Calculated properties

compound & symmetry & case & functional & remark & result \\
\hline
TaFe2Ni9 & P4/mmm & - & r²SCAN & - & lattice parameter a 3.562 Å; unit cell dimension c 10.64 Å \\
MoZr$_{2}$Si$_{2}$ & P4/mbm, tetragonal & C-on-Si substitution, 1 of 12 replaced & r²SCAN & - & near-Fermi-level density of states (DOS, window half-width ≈ 0.4 eV) 0.360 states/eV per atom \\
RuWGe$_{2}$ & Fm$\bar{3}$m, cubic & (110) slab, 6.5 Å thick & r²SCAN & - & near-Fermi-level density of states (DOS, window half-width ≈ 0.2 eV) 0.874 states/eV per atom \\
Cd$_{3}$PbSe$_{3}$Te & Pmm2, orthorhombic & - & HSE06 & - & lattice parameter a 4.489 Å; b-axis lattice constant 9.167 Å; unit cell dimension c 6.449 Å \\
Al$_{3}$Ga$_{4}$ZnCa$_{2}$ & P$\bar{4}$m2, tetragonal & neutral Ca monovacancy, supercell of 30 atoms & r²SCAN+D3(BJ)-ATM & - & near-Fermi-level density of states (DOS, window half-width ≈ 0.4 eV) 0.240 states/eV per atom \\
TbSeO3Cl & Pnma & (010) surface, 3.5 Å film & r²SCAN & - & net magnetization 1.00 μB per atom \\
Ta4Pt4Si3Ge & Cm & - & r²SCAN & - & mean Ge–neighbor distance (11 nearest neighbors) 2.787 Å; mean Si–neighbor distance (11 nearest neighbors) 2.776 Å \\
AlNaP$_{2}$Se$_{6}$ & - & neutral Na monovacancy in a sheet, supercell of 40 atoms & r²SCAN & - & vacuum work function 6.40 eV \\
PdMgF$_{4}$ & Cmmm, orthorhombic & - & GGA-PBEsol & - & V/N 12.4 Å^3/atom \\
TlBaAs & P3m1, trigonal & - & MGGAC & doubtful & electron effective mass 0.56 m_e \\
barium magnesium tantalate & P$\bar{3}$m1, trigonal & Mo-on-Ta substitution, 1 of 6 replaced & DD-RSH-CAM & doubtful: differences from other cells or methods may come from unequal k-meshes, smearings or other settings & maximum spin magnetic moment on a single atom 0.594 μ_B \\
AgAu$_{2}$SrGe & Imm2, orthorhombic & (010) slab, 9.0 Å thick & AM05 & - & near-Fermi-level density of states (DOS, window half-width ≈ 0.2 eV) 0.409 states/eV per atom \\
ordered Al$_{0.75}$Ga$_{0.25}$P$_{0.25}$As$_{0.5}$Sb$_{0.25}$ & P1, triclinic & - & GW (G0W0 from r²SCAN) & - & calculated energy band gap 1.77 eV \\
ordered Sn$_{0.5}$Ge$_{0.5}$Se & P2$_{1}$/c, monoclinic & ultrathin sheet, layer number N = 1 & r²SCAN & - & E$_{vac}$ − E$_{CBM}$ 3.26 eV \\
Tl$_{2}$Pd$_{3}$SeS & R3m, rhombohedral & - & PET-OMAD-S (machine-learned potential) & - & formation energy -0.37 eV atom⁻¹ \\
Ga$_{2}$AgSe$_{4}$ & P$\bar{4}$2m, tetragonal & Li-on-Ag substitution, 1 of 4 replaced & GGA-PBEsol & - & substitutional energy -1.60 eV \\